1. PtNi2Ge4 in R-3m, rhombohedral, +1.2% biaxial strain in the (0001) plane: optPBE-vdW volume 16.4 Å³ per atom
2. Ga2AlP3 in C222, orthorhombic: GAM volume 20.8 Å³ per atom
3. MgScNO in Pbcm, orthorhombic, at 1.5 GPa: TASK electron effective mass 0.69 electron masses
4. Ca3Ga3Si2SbO14 in P321, trigonal, +1.5% biaxial strain in the (0001) plane: mBJ calculated band gap 5.53 eV
5. MnSn2 in I4/mcm, tetragonal: HSE06 hybrid DFT calculated band gap 0.00 eV
6. CaAl2Te4 in I422, tetragonal, +1% biaxial strain in the (110) plane: HSE06 hybrid DFT lattice constant a 8.164 Å, lattice constant c 6.744 Å, density 4.467 g/cm³, mean distance to the nearest neighbour 2.746 Å, shortest distance from Te to its first shell of neighbours 2.629 Å, longest distance from Te to its first shell of neighbours 2.634 Å
7. MnCu3Te4 in P-43m, cubic: PET-OMat-S (machine-learned potential) bulk modulus 19 GPa
8. VSn2PtSe8 in P-3m1, trigonal: DFT-LDA magnetic moment 0.09 μB per atom
9. Pd6AuCu in P4/mmm, tetragonal: EAM (force field) bulk modulus 181 GPa
10. CaZnBiSb in I4/mmm, +1% biaxial strain in the (100) plane, other dimensions held: HSE06 hybrid DFT density of states within about 0.2 eV of the Fermi level 0.123 states/eV per atom, energy relative to the unstrained cell 1.514 meV/atom, mean in-plane stress, positive in tension 0.837 GPa
11. Ag5F4I in I4/m, tetragonal, +1.5% biaxial strain in the (001) plane: HSE06 hybrid DFT volume 18.3 Å³ per atom
12. BaSrHf2O6 in P4/mmm, tetragonal: HSE06@PBE calculated band gap 5.43 eV
13. CaLa2CoO6 in R-3, rhombohedral: MACE-MPA-0 (machine-learned potential) elastic constant C44 25.18 GPa, Poisson's ratio (Hill average) 0.374, longitudinal speed of sound in a polycrystal 5.038 km/s, transverse speed of sound in a polycrystal 2.261 km/s, elastic Debye temperature 321.6 K
14. Ba2Ir3O8 in C2/m: MACE-MPA-0 (machine-learned potential) volume 15.6 Å³ per atom
15. V2ReAl in P42/mmc, tetragonal: PET-OMat-S (machine-learned potential) volume 14.0 Å³ per atom
16. NiGeF4 in Pmn21, orthorhombic: DFT-LDA (remark: doubtful: it includes the strain energy of another functional's geometry) formation energy -1.94 eV per atom
17. TiNbNiAl5 in P2, monoclinic: PET-OMat-S (machine-learned potential) bulk modulus 120 GPa
18. CuPd2In2 in P-3m1, trigonal: MACE-MPA-0 (machine-learned potential) lowest optical phonon at the zone centre (negative if imaginary) 74.63 cm⁻¹
19. AuVS2 in R-3m, at 5 GPa: r2SCAN meta-GGA density of states within about 0.2 eV of the Fermi level 0.448 states/eV per atom, mean Fermi velocity 3.726 10⁵ m/s
20. ZnY2Pd3 in P4/mmm, tetragonal: OFR2 formation energy -0.72 eV per atom
21. C12H9NOS2 in P21/c, monoclinic, at 2 GPa: PBEsol+D3(BJ) hole mass (harmonic mean over directions) 1.468 m_e
22. V2Au in C2/m, monoclinic, -0.5% biaxial strain in the (100) plane: HSE06 hybrid DFT volume 14.4 Å³ per atom
23. Cu3Ag6In2 in C2/m: DFT (PBEsol) density of states within about 0.4 eV of the Fermi level 0.289 states/eV per atom
24. Ru5Rh in C2/m, monoclinic, -2.4% biaxial strain in the (001) plane: r2SCAN meta-GGA density of states within about 0.4 eV of the Fermi level 0.815 states/eV per atom, mean in-plane stress, positive in tension -16.99 GPa